Simulation summary

HSE06 hybrid DFT run on Fe2Si8As3P5 (P1) finished: mixing enthalpy with respect to P1 FeSi4P4 and P1 FeSi4As4 = 9.765 meV per atom